Calculated properties

At the r²SCAN, for the best-conducting or the mean polarisation level, orthorhombic ZrNb2C (No. 65) (remark: above a zero of ε1 at 1.43 eV that is too damped to count) shows an energy of the lowest plasmon for the best-conducting or the mean polarisation of 18.83 eV.

According to r²SCAN, tetragonal AgZn2GaSe4 (No. 121) has a density of 5.45 g/cm³, an energy above competing phases of 9 meV/atom and a cohesive energy of 3.03 eV/atom.

According to HSE06, on the structure from r²SCAN, of the electrons alone, at long wavelengths, tetragonal GeSiO4 (No. 82) has a birefringence in HSE06 of 0.008 and a refractive index in HSE06 of 1.519.

At the Boltzmann equation in the hybrid HSE06 level, tetragonal GeSe2 (No. 122) shows a share of the lattice thermal conductivity that is tunnelling between modes at 300 K by the Boltzmann equation in HSE06 of 1.70 %, a ratio of the best direction's lattice thermal conductivity to the worst's at 300 K by the Boltzmann equation in HSE06 of 1.24, a lattice thermal conductivity in its worst direction at 300 K by the Boltzmann equation in HSE06 of 3.59 W/(m K), a mean width of the phonons, as a share of their frequency, at 300 K by the Boltzmann equation in HSE06 of 0.93 %, a mean lattice thermal conductivity at 300 K by the Boltzmann equation in HSE06 of 3.88 W/(m K) and a mean lattice thermal conductivity in HSE06 at 300 K in grains of 20 nm of 1.59 W/(m K).

According to G0W0 from HSE06 with spin-orbit coupling, In2SnSe (I-42d) has an inversion energy by G0W0 (negative if inverted) of 0.06 eV and a margin of the class by G0W0 of 0.06 eV.

According to strained cells' stresses (r²SCAN+rVV10), triclinic NbSe2Cl2 (No. 2) has a longitudinal modulus, as AMSET was given it of 53 GPa.

According to r²SCAN with the gap of HSE06, with independent particles, tetragonal Ba3In2O6 (No. 139) has a film's extinction coefficient k at 532 nm of 0.00 and a film's refractive index n at 532 nm of 2.10.

According to r²SCAN+rVV10, triclinic SrWN3 (No. 1) has a formation energy of -0.88 eV per atom.

At the GGA-PBEsol level, tetragonal ZrMo7 (312) (No. 123) shows a work function of 3.98 eV.

At the Ziman's formula (on r²SCAN's electron-phonon coupling, with PBEsol's spin-orbit correction) level, orthorhombic HfRhGe (No. 62) shows a rise of the phonon-limited resistivity with temperature at 300 K in r2SCAN, with any correction for spin-orbit coupling of 0.353 % per K.

According to Boltzmann equation in r²SCAN, cubic La3In5O12 (No. 230) has a mean width of the phonons, as a share of their frequency, at 300 K by the Boltzmann equation in r2SCAN of 2.49 %.

At the HSE level, trigonal K2SnP2S6 (No. 147) shows a complexity factor of the holes in HSE06 of 2.4, a hole mass in HSE06, in the lightest direction of 1.23 mₑ, a hole mass in HSE06, in the heaviest direction of 21.63 mₑ, a least vertical distance from the holes' band to the next, near its edge, in HSE06 of 0.25 eV, an assured complexity factor of the holes in HSE06 of 2.2 and an assured density-of-states mass of the holes in HSE06 of 2.64 mₑ.

According to r²SCAN, tetragonal Cd5OSe4 (No. 119) has a lattice thermal conductivity along a at 300 K by the Boltzmann equation in r2SCAN of 3.12 W/(m K), a lattice thermal conductivity along b at 300 K by the Boltzmann equation in r2SCAN of 3.12 W/(m K), a lattice thermal conductivity along c at 300 K by the Boltzmann equation in r2SCAN of 1.93 W/(m K), a free path beyond which half of the heat is carried at 300 K by the Boltzmann equation in r2SCAN of 48.8 nm, a mean lattice thermal conductivity with one isotope of each element at 300 K by the Boltzmann equation in r2SCAN of 2.75 W/(m K) and a share of the heat-carrying phonons' scattering that is by four-phonon collisions at 300 K by the Boltzmann equation in r2SCAN of 27.9 %.

According to r²SCAN, orthorhombic Zr4AlN2 (No. 63) has a phonon-limited resistivity at 300 K along the best direction of 21.99 μΩ cm.

At the r²SCAN+rVV10 level, rhombohedral K4MgF6 (No. 167) shows a formation energy of -3.24 eV per atom.

According to r²SCAN+rVV10, Al4Sb3As (P-43m) has a density of 4.14 g/cm³, an energy above competing phases of 25 meV/atom and a cohesive energy of 3.61 eV/atom.

According to r²SCAN+rVV10, monoclinic LiYP4O12 (No. 15) has a magnetic moment of 0.00 μB per atom.

According to r²SCAN, monoclinic BaRh2Si2 (110) (No. 14) has a surface energy of 1.02 J/m².

According to r²SCAN+U, Gd3CuO6 (P-1) (temperature: 300) has a share of the heat-carrying phonons' scattering that is by four-phonon collisions at 300 K by the Boltzmann equation in r2SCAN+U of 13.1 % and a free path beyond which half of the heat is carried at 300 K by the Boltzmann equation in r2SCAN+U of 21.3 nm.

At the strained cells' stresses (r²SCAN+rVV10) level, MgCd2Se3 (Imm2) shows a longitudinal modulus, as AMSET was given it of 73 GPa.

According to r²SCAN with the gap of HSE06, with independent particles, orthorhombic PbTi2O5 (No. 59) has a highest principal long-wave refractive index of 2.25 and an energy of the single oscillator that stands for its dispersion of 7.9 eV.

According to r²SCAN, monoclinic InTa3O9 (No. 11) has an electronic permittivity by r2SCAN of 5.10.

At the r²SCAN level, tetragonal CaScRh2 (No. 123) shows a volume of 18.0 Å³ per atom.

According to Boltzmann equation in r²SCAN+rVV10, with Hg's mass set to 112.4, MgHg2Te3 (Cc) (temperature: 300, mass of: Hg, mass: 112.4) has a mean lattice thermal conductivity at 300 K by the Boltzmann equation in r2SCAN, with one element's mass changed of 0.58 W/(m K), a lattice thermal conductivity in its best direction at 300 K by the Boltzmann equation in r2SCAN, with one element's mass changed of 0.60 W/(m K), a lattice thermal conductivity in its worst direction at 300 K by the Boltzmann equation in r2SCAN, with one element's mass changed of 0.55 W/(m K), a ratio of the best direction's lattice thermal conductivity to the worst's at 300 K by the Boltzmann equation in r2SCAN, with one element's mass changed of 1.09, a mean lattice thermal conductivity with one isotope of each element at 300 K by the Boltzmann equation in r2SCAN, with one element's mass changed of 0.58 W/(m K) and a mean width of the phonons, as a share of their frequency, at 300 K by the Boltzmann equation in r2SCAN, with one element's mass changed of 6.72 %.